Hg<sub>2</sub>Sn<sub>3</sub>S<sub>8</sub>(100) surface [C2/m]
functional: r²SCAN+rVV10
ionization energy: 6.41 eV

NaSnN(10-10) surface [P6<sub>3</sub>mc]
functional: r²SCAN+rVV10
ionization energy: 3.45 eV

rubidium metaborate (RbBO<sub>2</sub>) [R-3c], (01-12)-oriented surface
functional: r2SCAN meta-GGA
ionization energy: 4.12 eV

Bi<sub>4</sub>As<sub>2</sub>Se<sub>3</sub>(0001) surface [P-3m1]
functional: r²SCAN+D4
ionization energy: 5.84 eV

Ag<sub>2</sub>CdSnTe<sub>2</sub>Se<sub>2</sub>(100) surface [C2]
functional: r²SCAN+rVV10
ionization energy: 5.31 eV

CuPt-ordered Ga2AsP [R3m], (11-20) surface
functional: r2SCAN meta-GGA
ionization energy: 5.30 eV

CdBe<sub>4</sub>Te<sub>5</sub>(120) surface [I-4]
functional: r²SCAN+rVV10
ionization energy: 5.55 eV

Ba2In2O5 [Ima2], (010) surface
functional: r²SCAN+rVV10
ionization energy: 5.45 eV

La3NbO7 [Cmcm], (101) surface
functional: r2SCAN meta-GGA
ionization energy: 5.93 eV

BiAlTeO<sub>6</sub>(0001) surface [P312]
functional: r2SCAN meta-GGA
ionization energy: 5.51 eV

Rb<sub>4</sub>HgP<sub>2</sub>(0001) surface [R-3m]
functional: r2SCAN meta-GGA
ionization energy: 2.12 eV

Rb<sub>4</sub>OI<sub>2</sub>(001) surface [I4/mmm]
functional: r2SCAN meta-GGA
ionization energy: 2.79 eV

wadeite-type Rb<sub>2</sub>SnSi<sub>3</sub>O<sub>9</sub>(10-10) surface
functional: r2SCAN meta-GGA
ionization energy: 6.28 eV

ordered AlSb<sub>0.5</sub>As<sub>0.5</sub>(112) surface [P-4m2]
functional: r²SCAN+rVV10
ionization energy: 5.27 eV

CdGa<sub>4</sub>As<sub>4</sub>S(11-20) surface [R3m]
functional: r2SCAN meta-GGA
ionization energy: 5.33 eV

CuGaTeS [Cc], (010) surface
functional: r2SCAN meta-GGA
ionization energy: 5.18 eV

Rb2Ti2O5 [C2/m], (001) surface
functional: r2SCAN meta-GGA
ionization energy: 4.97 eV

pentacalcium trialuminate (Ca<sub>5</sub>Al<sub>6</sub>O<sub>14</sub>) [Cmc2<sub>1</sub>], (110)-oriented surface
functional: r2SCAN meta-GGA
ionization energy: 5.82 eV

Sr<sub>2</sub>SnSe<sub>3</sub>F<sub>2</sub>(011) surface [Pnma]
functional: r2SCAN meta-GGA
ionization energy: 5.29 eV

MgSiSb2 [I-42d], (110) surface
functional: r²SCAN+rVV10
ionization energy: 5.14 eV

α-CoV2O6 [C2/m], (201) surface
functional: r²SCAN+U
ionization energy: 8.03 eV

ordered ZnSiSb<sub>0.5</sub>As<sub>1.5</sub>(001) surface [C2]
functional: r²SCAN+rVV10
ionization energy: 4.85 eV

antiperovskite Ca<sub>3</sub>BiN(110) surface [Pm-3m]
functional: r²SCAN+rVV10
ionization energy: 2.04 eV

ordered Mg<sub>2.5</sub>Zn<sub>0.5</sub>N<sub>2</sub>(021) surface [Pmmn]
functional: r2SCAN meta-GGA
ionization energy: 2.56 eV

YNb<sub>2</sub>O<sub>5</sub>N(201) surface [Pnma]
functional: r2SCAN meta-GGA
ionization energy: 5.48 eV

SrEr<sub>2</sub>Se<sub>4</sub>(100) surface [Pnma]
functional: r²SCAN+rVV10
remark: 4f levels left out
ionization energy: 5.02 eV

Sb2Se2S [R-3m], (0001) surface
functional: r²SCAN+D4
ionization energy: 5.40 eV

Fe2GeO5 [P-1], (001) surface
functional: r2SCAN meta-GGA
ionization energy: 6.48 eV

In2Te2S [Imm2], (130) surface
functional: r2SCAN meta-GGA
ionization energy: 5.98 eV

wurtzite-derived Mg<sub>2</sub>SbN<sub>3</sub>(100) surface [Cmc2<sub>1</sub>]
functional: r2SCAN meta-GGA
ionization energy: 5.06 eV

PbCuAsO<sub>4</sub>(011) surface [P-1]
functional: r2SCAN meta-GGA
ionization energy: 4.91 eV

calcium gallogermanate (Ca<sub>3</sub>Ga<sub>2</sub>Ge<sub>4</sub>O<sub>14</sub>) [C2], (100)-oriented surface
functional: r2SCAN meta-GGA
ionization energy: 6.88 eV